DFT results

DD-PBE0 on HSE06 geometries run on monoclinic HfO2 (P21/c, #14), oxygen divacancy, charge +1, spin 1/2, on the O site with 4 Hf at a mean 2.20 Å and the O site with 3 Hf at a mean 2.08 Å, about C1 symmetry, nucleus: O with 4 Hf at 2.16 to 2.27 Å, 6.05 Å from the atom with the most spin finished: isotropic ¹⁷O hyperfine coupling a = -8.80 MHz, axial ¹⁷O hyperfine coupling b (A∥ = a + 2b) = -1.22 MHz, quadrupole coupling eQVzz/h of ¹⁷O = -0.96 MHz, net spin on the atom (in its Voronoi cell) = 0.007 electrons
PBEsol on HSE06 geometries run on α-quartz SiO2 (P3221), Fe on Si's site, charge 0, spin 2, about C2 symmetry, nucleus: O with 1 Si at 1.62 Å and 1 Fe at 1.76 Å, 1.76 Å from the atom with the most spin, mean of 2 alike finished: isotropic ¹⁷O hyperfine coupling a = -15.1 MHz, axial ¹⁷O hyperfine coupling b (A∥ = a + 2b) = -3.70 MHz, quadrupole coupling eQVzz/h of ¹⁷O = -4.09 MHz, net spin on the atom (in its Voronoi cell) = 0.194 electrons
HSE06 run on alpha-Al2O3 (R-3c, #167), complex of an O self-interstitial and an O self-interstitial, charge +2, spin 1, about C1 symmetry, nucleus: O with 3 Al at 1.86 to 2.16 Å and 1 O at 2.07 Å, with the most spin finished: isotropic ¹⁷O hyperfine coupling a = -26.8 MHz, axial ¹⁷O hyperfine coupling b (A∥ = a + 2b) = -53.6 MHz, quadrupole coupling eQVzz/h of ¹⁷O = -10.4 MHz, field-gradient asymmetry η = 0.37, net spin on the atom (in its Voronoi cell) = 0.671 electrons, net s spin on the atom (in its PAW sphere) = 0.011 electrons